{"formula": "CoAl", "sg": "Pm-3m", "case": "carbon atoms inserted at random interstitial positions, defect-to-lattice-site ratio 11.8:100, initial spin moments aligned parallel", "xc": "PBEsol", "remark": "a cell changed shape, which a film might not allow; not fully relaxed", "typical nearest-neighbour C–C separation [Å]": 3.28, "typical shortest C–Al distance for each C atom [Å]": 2.07, "typical shortest C–Co distance for each C atom [Å]": 1.73, "typical nearest-neighbour Al–Al separation [Å]": 2.77, "typical shortest Al–Co distance for each Al atom [Å]": 2.41, "typical nearest-neighbour Co–Co separation [Å]": 2.71}
{"formula": "Al3Zr", "sg": "I4/mmm", "case": "carbon atoms inserted at random interstitial positions, Strukturbericht D023, 5.8 defects/100 lattice sites", "xc": "PBEsol", "typical nearest-neighbour C–C separation [Å]": 4.06, "typical shortest C–Zr distance for each C atom [Å]": 2.19, "typical shortest C–Al distance for each C atom [Å]": 2.00, "typical nearest-neighbour Zr–Zr separation [Å]": 3.99, "typical shortest Zr–Al distance for each Zr atom [Å]": 2.82, "typical nearest-neighbour Al–Al separation [Å]": 2.80}